First-principles data

## tetragonal lithium calcium germanate [I-42m, tetragonal], biaxial ε∥ = -0.5%, (001) plane
DFT (PBEsol) results
εs: 9.8

## chalcopyrite zinc silicon phosphide [I-42d, tetragonal]
DFT (PBEsol) results
remark: doubtful
εs: 12.5
measured: static permittivity 11.2

## trigonal MgO4Zn3 [P3m1, trigonal]
DFT (PBEsol) results
remark: doubtful
εs: 8.8

## β-sodium disulfide, (0001) in-plane biaxial strain of +1%, no out-of-plane cell relaxation
DFT (PBEsol) results
remark: doubtful
εs: 8.2

## monoclinic CdMgO4Pb2 [Pm, monoclinic], shear strain of +1.8% between the [001] and [010] directions
DFT (PBE) results
εs: 11.5

## tetragonal hafnium oxide [P42/nmc, tetragonal]
DFT (PBE) results
εs: 135.0
measured: HfO2 (phase not stated): static permittivity 25 (bulk value)

## KMgSb [P4/nmm]
DFT-LDA results
remark: doubtful
εs: 12.2

## cubic dimagnesium carbide [Fm-3m, cubic], uniaxial [001] strain of -2.4%
DFT (PBEsol) results
εs: 15.9

## tetragonal AlInP2 [P-4m2, tetragonal], (001) in-plane biaxial strain of +1%, no out-of-plane cell relaxation
DFT (PBE) results
εs: 12.5

## monoclinic CaCdO6Si2 [C2/c, monoclinic], using the CaZnSi2O6 cell parameters
DFT-LDA results
εs: 8.2

## cubic strontium chloride, biaxial ε∥ = +2%, (001) plane
DFT (PBEsol) results
εs: 8.5
measured: unstrained SrCl2 (Fm-3m): static permittivity 9.19 (298 K)

## orthorhombic AsBrCaMg [Pmm2, orthorhombic]
DFT (PBEsol) results
remark: doubtful: differences from other cells or methods may come from unequal k-meshes, smearings or other settings
εs: 9.4

## tetragonal C5Si4Sn [I-4m2, tetragonal], shear strain of +1.8% between the [100] and [001] directions
DFT (PBE) results
remark: doubtful
εs: 11.3

## rhombohedral lutetium scandate [R3m, rhombohedral]
DFT (PBEsol) results
εs: 17.2

## hexagonal tungsten disulfide [P63/mmc, hexagonal], biaxial ε∥ = +1%, (0001) plane
PBE+D3(BJ) results
εs: 11.8

## Zr2N2S [P63/mmc], +1.5% shear strain between [1-100] and [11-20]
r2SCAN meta-GGA results
εs: 21.7